AlCdTi$_4$C$_2$ (P$\bar{6}$m2), V$_{\mathrm{Al}}^{0}$ center, 32-atom simulation cell, with respect to the elemental phases
functional: PBEsol
formation energy: 2.99 eV

AlGaAg$_2$Se$_4$ (I$\bar{4}$), V$_{\mathrm{Al}}^{0}$ center, 32-atom simulation cell, with respect to the elemental phases
functional: PET-OMat-S (machine-learned potential)
formation energy: 3.99 eV

ZrHfS$_4$ (P$\bar{3}$m1), O$_{\mathrm{i}}^{0}$ center, biaxially strained by +1.5% in the (0001) plane, supercell of 24 atoms, pure-element chemical potentials
functional: vdW-DF-cx
formation energy: -1.42 eV

GeAsSe, V$_{\mathrm{Ge}}^{0}$ center (site 1 of 2) in a sheet, 24-atom simulation cell, with respect to the elemental phases
functional: PBEsol
formation energy: 2.17 eV

SnAgSe$_2$ (R$\bar{3}$m), Ag$_{\mathrm{Sn}}^{0}$ center, 28-atom simulation cell, with respect to the elemental phases
functional: WC
remark: doubtful: it includes the strain energy of another functional's geometry
formation energy: 1.61 eV

Al$_5$Co (P2/m), Al$_{\mathrm{Co}}^{0}$ center, supercell size: 36 atoms, chemical potential limit: Al-rich
functional: LDA
remark: doubtful: it includes the strain energy of another functional's geometry
formation energy: -0.13 eV

CuPt-ordered GaInAs$_2$ (R3m), In$_{\mathrm{Ga}}^{0}$ center, 28-atom simulation cell, with respect to the elemental phases
functional: MS2
remark: doubtful: it includes the strain energy of another functional's geometry
formation energy: 0.10 eV

InScN$_2$ (P4/mmm), V$_{\mathrm{N}}^{0}$ center (next to 2 In and 4 Sc), 32-atom simulation cell, with respect to the elemental phases
functional: r²SCAN
formation energy: 2.99 eV

MoWSe$_4$ (P$\bar{6}$m2), V$_{\mathrm{Mo}}^{0}$ center, 24-atom simulation cell, with respect to the elemental phases
functional: LDA
remark: doubtful: it includes the strain energy of another functional's geometry
formation energy: 5.18 eV

Zr$_2$Hf$_3$N$_5$ (Immm), V$_{\mathrm{N}}^{0}$ center (site 3 of 3), 30-atom simulation cell, with respect to the elemental phases
functional: PBEsol
formation energy: 3.39 eV

In2GaAsSb2 (Pmn21), neutral In-on-Ga antisite, 24-atom cell, from the pure elements
functional: LDA
remark: doubtful: it includes the strain energy of another functional's geometry
formation energy: 0.08 eV

Al2SeS (R3m), neutral Se-on-S antisite, 28-atom cell, from the pure elements
functional: PET-MAD-S 1.6+D3(BJ) (machine-learned potential)
formation energy: 0.46 eV

SbSeI (P2$_1$/c), Se$_{\mathrm{I}}^{0}$ center, 36-atom simulation cell, with respect to the elemental phases
functional: SevenNet-l3i5+D3(BJ) (machine-learned potential)
formation energy: 0.96 eV

InZr$_2$C MAX phase, V$_{\mathrm{In}}^{0}$ center, 32-atom simulation cell, with respect to the elemental phases
functional: PET-OMat-S (machine-learned potential)
formation energy: 2.17 eV

Ge3N4 (P31c), neutral Ge vacancy (site 2 of 2), 28-atom cell, N-rich
functional: LDA
remark: doubtful: it includes the strain energy of another functional's geometry
formation energy: 8.64 eV

SiO$_2$ (C2), O$_{\mathrm{i}}^{0}$ center, supercell size: 24 atoms, chemical potential limit: O-rich
functional: r²SCAN
remark: doubtful: it includes the strain energy of another functional's geometry
formation energy: 1.65 eV